First-principles data

compound; case; method; remark; result
Pt(CH₃)₂(CO)₂* → Pt(CH₃)₂(CO)* + CO* step on the Si-terminated PtSi(011) surface, indexed with b < a < c; -; r²SCAN+rVV10//rev-vdW-DF2; this method puts whole depositions too far uphill; reaction energy with each species adsorbed separately -0.12 eV
fragmentation of surface-bound Al(CH₃CH(CH₂)CH₃)3Cl into Al(CH₃CH(CH₂)CH₃)2Cl and CH₃CH(CH₂)CH₃ adsorbates on the aluminum-terminated (100) face of RuAl; -; optB88-vdW//rev-vdW-DF2; this method puts whole depositions too far uphill; reaction energy with each species adsorbed separately -0.38 eV
HfO₂ with an amorphous structure; reaction Hf-O + CH3OH → Hf-OCH3 + H-O of one molecule with one Hf-O bond, one 2.25 Å bond screened for low product energy, nearest neighbours 6 O for the attacked Hf and 3 Hf for the leaving O, whose remaining bonds lie 106° and 140° from this one; rev-vdW-DF2 on r²SCAN+rVV10 geometries; "the same calculation in r2SCAN+rVV10 missed its lab check on reaction energies; a learned potential made the glass; other bonds change too; the search is unsure in glasses with a metal; the molecule splits at another bond first; the attacked bond doesn't fully break"; reaction energy relative to the gas-phase molecule and the pristine glass (negative = exothermic) 0.01 eV
surface reaction CHOH_ads → CH_ads + OH_ads at the Al/Ni-terminated (110) surface of NiAl; -; RPBE//rev-vdW-DF2; not checked against measurements; reaction energy with each species adsorbed separately -1.13 eV
amorphous SiO2 with 4.1 OH per nm²; "reaction O-H* + Ru(tmm)(CO)3 → O-Ru(CO)3(tmm·H)* (Ru(tmm)(CO)3 = tricarbonyl(trimethylenemethane)ruthenium) at a full inhibitor layer of pivalic acid (bound by tBuCOOH + OH* → C5H9O2* + H2O; 2.8 per nm²), less one molecule per cell,, 1.45 nm² cell"; rev-vdW-DF2//r²SCAN+rVV10; "not checked against measurements; one patch of a glass that a learned potential made; the slab has a lower form"; energy of the adsorbed products relative to the separated reactants -0.33 eV
surface reaction COH(ads) → CO(ads) + H(ads) on the Mo/N-terminated (001) plane of β-Mo₂N; -; RPBE//rev-vdW-DF2; not checked against measurements; reaction energy with each species adsorbed separately -0.70 eV
the reaction ZnF* → Zn* + F* on Ir(111); -; optB88-vdW//rev-vdW-DF2; this method puts whole depositions too far uphill; reaction energy with each species adsorbed separately 0.74 eV
surface reaction SiF₃CH₃_ads → SiF₂CH₃_ads + F_ads on single-crystal Mo(110); -; r²SCAN+rVV10//rev-vdW-DF2; not checked against measurements; reaction energy with each species adsorbed separately -0.80 eV
surface reaction CH₃C(C)CHC(CH₃)CHO_ads → CH₃C(C)CHC(CH₃)CO_ads + H_ads on single-crystal Ru(0001); -; optB88-vdW//rev-vdW-DF2; not checked against measurements; reaction energy with each species adsorbed separately -0.59 eV
amorphous Al₂O₃ with 7.2 OH per 100 Å² of surface; "reaction [C5HF6O2]* + MoO2Cl2 → Cl* + [C5HF6O2]MoO2Cl at a full inhibitor layer of hexafluoroacetylacetone (enol) (bound by Hhfac + OH* → C5HO2F6* + H2O; 2.7 per nm²), less one molecule per cell,, A = 1.11 nm² per cell"; r²SCAN+rVV10; "not checked against measurements; one patch of a glass that a learned potential made; the slab has a lower form"; ΔE_r for non-interacting reactants going to non-interacting products 1.03 eV
the reaction COOH* → CO2* + H* on Cu(111); -; r²SCAN+rVV10//rev-vdW-DF2; not checked against measurements; reaction energy with each species adsorbed separately -0.43 eV
the reaction SiI3N(CH3)2* → N(CH3)2* + SiI3* on Si-terminated TiSi(210) (axes b < c < a); -; RPBE//rev-vdW-DF2; "not checked against measurements; an adsorbate has partly split"; reaction energy with each species adsorbed separately -0.68 eV
bilayer-stepped 4H-SiC(0001̄), otherwise H-saturated; "reaction SiH2Cl* + H* → SiH2* + HCl(g) (elimination from an adsorbed fragment; the group's Cl leaves with the other site's H, and its Si atom bonds to that site) at two neighbouring atoms of a step's edge (Si-SiH2Cl and Si-H), A = 2.62 nm² per surface cell"; RPBE//r²SCAN+rVV10; not checked against measurements; "reaction energy to the separated products 1.88 eV; ΔE_r to the adsorbed product state, prior to desorption 1.90 eV; E_des of the gaseous product -0.02 eV"
decomposition of adsorbed SiIOC(CH₃)(CHC(CH₃)(O)) to adsorbed acetylacetonate and adsorbed SiI on the silicon-terminated (111) surface of CoSi₂; acac: acetylacetonate; optB88-vdW//rev-vdW-DF2; not checked against measurements; reaction energy with each species adsorbed separately 0.45 eV
amorphous TiO₂ with 4.1 OH per 100 Å² of surface; "reaction [C2H3O2]* + Ru(tmm)(CO)3 → [C2H3O2]Ru(tmm)(CO)2* + CO (Ru(tmm)(CO)3 = tricarbonyl(trimethylenemethane)ruthenium) at a full inhibitor layer of acetic acid (bound by AcOH + OH* → C2H3O2* + H2O; 4.1 per nm²), less one molecule per cell,, A = 1.46 nm² per cell"; ωB97M-V//r²SCAN+rVV10; "not checked against measurements; its electronic state is in doubt; one patch of a glass that a learned potential made"; ΔE_r for non-interacting reactants going to non-interacting products 0.71 eV
the reaction Al(EtCp)(CH3)2* → Al(CH3)2* + (EtCp)* on Al/Co-terminated CoAl(110); -; r²SCAN+rVV10//rev-vdW-DF2; "this method puts whole depositions too far uphill; the slab's lower magnetic state isn't used"; reaction energy with each species adsorbed separately 0.27 eV
dissociation of adsorbed HCHO into HCO* and H* on Si-terminated NiSi₂(111); -; r²SCAN+rVV10//rev-vdW-DF2; not checked against measurements; reaction energy with each species adsorbed separately 0.49 eV
W(110) (clean surface); "reaction HfCl4 → HfCl3* + Cl* at a full inhibitor layer of isopropanol (bound by iPrOH → C3H7O* + ½ H2; 4.0 per nm²), A = 1.48 nm² per cell"; rev-vdW-DF2//r²SCAN+rVV10; "not checked against measurements; the inhibitors move aside, over an unknown barrier"; energy of the adsorbed products relative to the separated reactants -0.75 eV
the reaction cyclo[CCHCHCHCHCH]* → CHCHCHCHCHC* on Ru/Si-terminated CsCl-type RuSi(110); -; r²SCAN+rVV10//rev-vdW-DF2; not checked against measurements; reaction energy with each species adsorbed separately 0.95 eV
surface reaction Rh(CH₂CHCH₂)₂_ads → Rh(CH₂CHCH₂)_ads + CH₂CHCH₂_ads at the Al/Rh-terminated (110) surface of RhAl; -; optB88-vdW//rev-vdW-DF2; this method puts whole depositions too far uphill; reaction energy with each species adsorbed separately -0.01 eV
reaction MoI* + H* → Mo* + HI* on Si-terminated hexagonal MoSi2(10-11); -; RPBE//rev-vdW-DF2; this method puts whole depositions too far uphill; reaction energy with each species adsorbed separately 2.31 eV
amorphous Ta₂O₅ with 4.7×10¹⁴ OH/cm²; "reaction O-H* + O-Hf(NMe2)3* → (O)2Hf(NMe2)2* + HNMe2 (later ligand exchange; following O-H* + Hf(NMe2)4 → O-Hf(NMe2)3* + HNMe2; the grafted Hf is bonded to one O and one OH of the surface), A = 1.27 nm² per surface cell"; r²SCAN+rVV10; "not checked against measurements; one patch of a glass that a learned potential made; the initial surface has a lower form"; "reaction energy to the separated products 0.71 eV; reaction energy to separated products at the most favourable site found -0.23 eV; ΔE_r to the adsorbed product state, prior to desorption -1.11 eV"
dissociation of adsorbed SiH₃F into SiH₂F* and H* on Si-terminated TaSi₂(101̄2); -; RPBE//rev-vdW-DF2; not checked against measurements; reaction energy with each species adsorbed separately -0.24 eV
surface reaction CH₂NCC_ads → CH₂_ads + CCN_ads at the Ni/Si-terminated (111) surface of NiSi; -; RPBE//rev-vdW-DF2; not checked against measurements; reaction energy with each species adsorbed separately -0.81 eV
Si(100)-2×1:H, with a single H on every dimer atom; reaction Mo(cht)(CO)3 → Mo(cht)(CO)2* + CO (Mo(cht)(CO)3 = tricarbonyl(cycloheptatriene)molybdenum), A = 1.18 nm² per cell; ωB97M-V//r²SCAN+rVV10; not checked against measurements; "energy of the adsorbed products relative to the separated reactants 0.10 eV; ΔE_r for non-interacting reactants going to non-interacting products 0.22 eV; product desorption energy 0.12 eV"
Ni(CH₂CHCH₂)* dissociation to Ni(CH₂CHCH)* + H* on Ni-terminated δ-Ni₂Si(100) (cell axes ordered b < a < c); -; r²SCAN+rVV10//rev-vdW-DF2; this method puts whole depositions too far uphill; reaction energy with each species adsorbed separately 0.52 eV
dissociation of adsorbed SiBrI₂ into SiBrI* and I* on Si-terminated NbSi₂(101̄2); -; rev-vdW-DF2; not checked against measurements; reaction energy with each species adsorbed separately -0.53 eV
clean (100)-oriented TiN surface; "reaction [C6H5S]* + Ru(tmm)(CO)3 → [C6H5S]Ru(tmm)(CO)2* + CO (Ru(tmm)(CO)3 = tricarbonyl(trimethylenemethane)ruthenium) at a full inhibitor layer of benzenethiol (bound by PhSH → C6H5S* + ½ H2; 2.8 per nm²), less one molecule per cell,, A = 1.78 nm² per cell"; rev-vdW-DF2//r²SCAN+rVV10; not checked against measurements; "energy of the adsorbed products relative to the separated reactants 0.33 eV; ΔE_r for non-interacting reactants going to non-interacting products 0.53 eV"
clean GaAs(110) surface; reaction Sn (adatom) + Ga (top layer) → Sn (top layer) + Ga (adatom) (an adatom's exchange into the top layer), A = 1.35 nm² per surface cell; RPBE//r²SCAN+rVV10; not checked against measurements; energy of reaction -0.17 eV
the reaction CH2N* → CH2* + N* on Al/Ir-terminated IrAl(110); -; rev-vdW-DF2; not checked against measurements; reaction energy with each species adsorbed separately 0.85 eV
elementary step Mo(C₆H₆)₂* + * → Mo(C₆H₆)* + C₆H₆* on Si-terminated Mo₃Si(110); -; RPBE//rev-vdW-DF2; this method puts whole depositions too far uphill; reaction energy with each species adsorbed separately -1.77 eV
reaction Ir(Cp)* + H* → Ir* + CpH* on Si-terminated IrSi(011) (axes b < a < c); -; rev-vdW-DF2; this method puts whole depositions too far uphill; reaction energy with each species adsorbed separately 0.91 eV